Simulation summary

formula & space group & theory & remark & energy relative to the composition-weighted average of Pb$_{2}$CdSSe$_{2}$ and Pb$_{2}$CdTeSe$_{2}$ in their Imm2 forms [meV/atom] \\
\hline
monoclinic Cd2 Pb4 S1 Se4 Te1 & C2, #5 & DFT (PBEsol) & doubtful: it relaxed to a cell whose proportions differ from the given one's by over 8% & 0.447 \\